Simulation summary

We ran r²SCAN on As on Ga's site at the perfect screw dislocation in GaAs (F-43m) (Burgers vector 1/2⟨110⟩, line along ⟨110⟩, core structure: glide set, reconstructed with a double period, one defect per 16.0 Å of line) and found that its shortest interatomic distance from As in the bulk crystal (charge state +1) is 2.55 Å, its net charge on the arsenic atom from Löwdin population analysis, for the bulk defect with total charge +1 is 0.22 e and its m_Hirshfeld(As) in the bulk, q = +1 is 0.07 Bohr magnetons. When As on P's site at the P core of the 90° Shockley partial in indium(III) phosphide (F-43m) (Burgers vector 1/6⟨112⟩, line along ⟨110⟩, glide plane (111), core structure: glide set, with the double-period reconstruction, one defect per 16.7 Å of line) is calculated with r²SCAN, the shortest interatomic distance from As in the bulk crystal (charge state 0) is 2.62 Å, the net charge on the arsenic atom from Löwdin population analysis, for the bulk defect with total charge 0 is -0.26 e and the defect-induced volume change upon relaxation in the bulk, charge 0 is 5.1 Å^3. We ran r²SCAN on As on Se's site at the Se core of the 30° Shockley partial in zinc(II) selenide (F-43m) (1/6⟨112⟩ Burgers vector, ⟨110⟩ line direction, (111) glide plane, lowest-energy core among those tried, defects 16.0 Å apart along the line) and found that its shortest bond length of As at the dislocation core in the +1 charge state is 2.38 Å, its Löwdin charge on As at the dislocation core in charge state +1 is -0.84 e, its distance from the dislocation core center to the most stable site, q = +1 is 2.0 Å and its excess Voronoi volume of its most stable site in the clean dislocation core, for charge state +1 is -0.4 %. When As on O's site at the threading screw (c-type) dislocation in ZnO (P63mc) (Burgers vector [0001], line along [0001], lowest core structure found, one defect per 10.4 Å of line) is calculated with r²SCAN, the shortest interatomic distance from As in the bulk crystal (charge state +1) is 2.39 Å, the net charge on the arsenic atom from Löwdin population analysis, for the bulk defect with total charge +1 is -0.88 e and the m_Hirshfeld(As) in the bulk, q = +1 is 0.87 Bohr magnetons.